DFT results

| formula | symmetry | theory | computed electronic band gap [eV] |
|---|---|---|---|
| Pd2Pt5Cu2 | C2/m | r²SCAN | 0.00 |
| Rb3Co2Br8 | R-3m | HSE06 | 0.00 |
| Fe2SbCl8 | C2/m | HSE06 | 0.40 |
| ordered ScMg0.75Zn0.25 | No. 123 | r²SCAN | 0.00 |
| YPdF5 | No. 2 | HSE06 | 3.77 |
| Na2TiGeO5 | P4/nmm | HSE06 | 5.33 |
| NpOCl3 | No. 136 | HSE06 | 2.67 |
| Ta2Te2Se | No. 12 | HSE06 | 0.00 |